First-principles data

1. the gas-phase dissociative ionization e⁻ + AcOtBu → (CH3)3COCO + CH3⁺ + 2 e⁻, parent molecule: tert-butyl acetate: ωB97M-V//ωB97X-D3(BJ) thermochemical threshold at 0 K 13.71 eV
2. formation of the MoO⁺/NH2⁻ ion pair in electron collisions with free MoO(NH2) molecules: ωB97M-V//ωB97X-D3(BJ) (remark: not checked against measurements; a ground state's spin is unsure) thermochemical threshold at 0 K 10.88 eV
3. gas-phase electron-impact dissociative ionization e + HCOCl → CHCl⁺ + O + 2e: ωB97M-V//ωB97X-D3(BJ) (remark: not checked against measurements) thermochemical threshold at 0 K 16.87 eV
4. gas-phase dissociative ionization e⁻ + BCl2(SMe) → BCl(SMe) + Cl⁺ + 2 e⁻: CCSD(T)//ωB97X-D3(BJ) (remark: not checked against measurements) thermochemical threshold at 0 K 17.92 eV
5. gas-phase dissociative electron attachment e⁻ + TiCp(NMe2) → Ti(NMe2)⁻ + Cp: PBE0-D3(BJ)//ωB97X-D3(BJ) (remark: not checked against measurements) thermochemical threshold at 0 K 3.69 eV
6. gas-phase dissociative ionization e⁻ + SnH2Me → SnHMe⁺ (rearranged) + H + 2 e⁻: ωB97M-V//ωB97X-D3(BJ) (remark: not checked against measurements) thermochemical threshold at 0 K 9.14 eV
7. gas-phase ion-pair formation e⁻ + CoCp(PH3) → CoCp⁻ + PH3⁺ + e⁻: PBE0-D3(BJ)//ωB97X-D3(BJ) (remark: not checked against measurements; a structure keeps a stray imaginary mode) thermochemical threshold at 0 K 10.52 eV
8. gas-phase dissociative electron attachment e⁻ + Et2S2 → CH3CH2SS⁻ + C2H5, parent molecule: diethyl disulfide: ωB97M-V//ωB97X-D3(BJ) (remark: not checked against measurements) thermochemical threshold at 0 K 0.75 eV
9. gas-phase electron-impact dissociative ionization SnF3(NH2) + e⁻ → NH2⁺ + SnF3 + 2e⁻: CCSD(T)//ωB97X-D3(BJ) (remark: not checked against measurements) thermochemical threshold at 0 K 14.35 eV
10. the gas-phase ion-pair formation e⁻ + IrBr2 → IrBr⁺ + Br⁻ + e⁻: r2SCAN-D4//ωB97X-D3(BJ) (remark: not checked against measurements) thermochemical threshold at 0 K 9.13 eV
11. the gas-phase dissociative ionization e⁻ + Ge(OH)(OiPr) → Ge(OH) + OiPr⁺ (rearranged) + 2 e⁻: CCSD(T)//ωB97X-D3(BJ) (remark: not checked against measurements) thermochemical threshold at 0 K 9.83 eV
12. the gas-phase dissociative ionization e⁻ + Mo(NtBu)(OH)2 → Mo(NtBu)(OH)⁺ + OH + 2 e⁻: r2SCAN-D4//ωB97X-D3(BJ) (remark: not checked against measurements; a ground state's spin is unsure) thermochemical threshold at 0 K 11.02 eV
13. dissociative attachment process e + RuH(CO) → H⁻ + Ru(CO) in the gas phase: r2SCAN-D4//ωB97X-D3(BJ) (remark: not checked against measurements) thermochemical threshold at 0 K 2.16 eV
14. the gas-phase dissociative ionization e⁻ + NsBu2 → CH3CH2CH(CH3)N⁺ (rearranged) + CH3CHCH2CH3 + 2 e⁻, parent molecule: di-sec-butylaminyl radical: B2GP-PLYP-D3(BJ)//ωB97X-D3(BJ) (remark: not checked against measurements) thermochemical threshold at 0 K 9.26 eV
15. gas-phase ion-pair formation e⁻ + WOF4(NHMe2) → WOF3(NHMe2)⁺ + F⁻ + e⁻: PBE0-D3(BJ)//ωB97X-D3(BJ) (remark: not checked against measurements) thermochemical threshold at 0 K 8.76 eV
16. gas-phase electron-impact dissociative ionization NbOCl + e⁻ → O⁺ + NbCl + 2e⁻: B2GP-PLYP-D3(BJ)//ωB97X-D3(BJ) (remark: not checked against measurements) thermochemical threshold at 0 K 21.37 eV
17. gas-phase dissociative ionization e⁻ + PhSH → Ph + SH⁺ + 2 e⁻, parent molecule: benzenethiol: PBE0-D3(BJ)//ωB97X-D3(BJ) (remark: not checked against measurements) thermochemical threshold at 0 K 14.04 eV
18. dissociative ionization of gaseous Co(CO)(NO)(N2) to Co(NO)(N2)⁺ + CO + 2e⁻ by electron impact: PBE0-D3(BJ)//ωB97X-D3(BJ) (remark: not checked against measurements) thermochemical threshold at 0 K 8.63 eV
19. the gas-phase dissociative ionization e⁻ + SiMe2Cl2 → SiMeCl2⁺ + CH3 + 2 e⁻: B2GP-PLYP-D3(BJ)//ωB97X-D3(BJ) (remark: not checked against measurements) thermochemical threshold at 0 K 11.13 eV
20. gas-phase electron-impact dissociative ionization TaCl5(CO) + e⁻ → Cl⁺ + TaCl4(CO) + 2e⁻: ωB97M-V//ωB97X-D3(BJ) (remark: not checked against measurements) thermochemical threshold at 0 K 16.40 eV
21. the gas-phase dissociative ionization e⁻ + Co(PF3)3 → Co(PF3)2 + PF3⁺ + 2 e⁻: B2GP-PLYP-D3(BJ)//ωB97X-D3(BJ) (remark: not checked against measurements; the double hybrid and the other functionals disagree; spin-contaminated; an electronic state is unsure) thermochemical threshold at 0 K 14.08 eV
22. the gas-phase dissociative ionization e⁻ + GeFBr2 → GeBr2⁺ + F + 2 e⁻: CCSD(T)//ωB97X-D3(BJ) (remark: not checked against measurements) thermochemical threshold at 0 K 12.93 eV
23. gas-phase dissociative electron attachment e⁻ + Fe(acac)2 → Fe(acac)⁻ + acac, acac: acetylacetonato: r2SCAN-D4//ωB97X-D3(BJ) (remark: not checked against measurements) thermochemical threshold at 0 K 4.18 eV
24. gas-phase electron-impact dissociative ionization e + SiHClBrI → SiHClI⁺ + Br + 2e: ωB97M-V//ωB97X-D3(BJ) (remark: not checked against measurements) thermochemical threshold at 0 K 11.34 eV
25. gas-phase dissociative ionization e⁻ + GaMe2(OPh) → GaMe2⁺ + OPh + 2 e⁻: ωB97M-V//ωB97X-D3(BJ) (remark: not checked against measurements) thermochemical threshold at 0 K 9.35 eV
26. electron-induced dipolar dissociation of gaseous C5F12 into F⁻ and rearranged CF3CF2CFCF2CF3⁺, parent molecule: perfluoropentane: ωB97M-V//ωB97X-D3(BJ) (remark: not checked against measurements) thermochemical threshold at 0 K 10.75 eV
27. gas-phase dissociative ionization e⁻ + WMe4 → WMe3 + CH3⁺ + 2 e⁻: CCSD(T)//ωB97X-D3(BJ) (remark: not checked against measurements) thermochemical threshold at 0 K 12.73 eV
28. gas-phase electron-impact dissociative ionization e + GeF3Cl → GeF3⁺ + Cl + 2e: r2SCAN-D4//ωB97X-D3(BJ) (remark: not checked against measurements) thermochemical threshold at 0 K 14.13 eV
29. gas-phase dissociative ionization e⁻ + AlCl(SMe) → AlCl⁺ + SMe + 2 e⁻: CCSD(T)//ωB97X-D3(BJ) (remark: not checked against measurements) thermochemical threshold at 0 K 11.01 eV
30. the gas-phase dissociative electron attachment e⁻ + GeMeCl → GeCl⁻ + CH3: ωB97M-V//ωB97X-D3(BJ) (remark: not checked against measurements) thermochemical threshold at 0 K 1.49 eV
31. the gas-phase dissociative electron attachment e⁻ + WCl(OH) → WCl⁻ + OH: PBE0-D3(BJ)//ωB97X-D3(BJ) (remark: not checked against measurements; a ground state's spin is unsure) thermochemical threshold at 0 K 3.38 eV
32. gas-phase electron-impact dissociative ionization e + PO2F → PO2⁺ + F + 2e: B2GP-PLYP-D3(BJ)//ωB97X-D3(BJ) (remark: not checked against measurements) thermochemical threshold at 0 K 15.77 eV